{"formula": "GaAgCaSb2", "sg": "P3m1", "case": "+1% (10-10) biaxial strain", "xc": "DFT-PBEsol", "density of states N(E) averaged over approximately EF ± 0.2 eV [states/eV per atom]": 0.285, "strain energy [meV/atom]": 0.652, "⟨σ∥⟩ (tension positive) [GPa]": 0.495}
{"formula": "ZnMg3Cd4Te8", "sg": "I-4m2", "case": "at a pressure of 1.5 GPa", "xc": "MACE-MPA-0+D3(BJ) (machine-learned potential)", "mean atomic volume [A^3/atom]": 32.4}
{"formula": "V3AlO6", "sg": "Pm", "xc": "SevenNet-l3i5 (machine-learned potential)", "remark": "doubtful: it relaxed to a cell whose proportions differ from the given one's by over 8%; without LO-TO splitting", "highest phonon wavenumber at q = 0 (without LO–TO splitting) [cm^-1]": 659}
{"formula": "Ge4NH4Br", "case": "nanosheet", "xc": "HSE06@PBE", "calculated band gap [eV]": 2.05}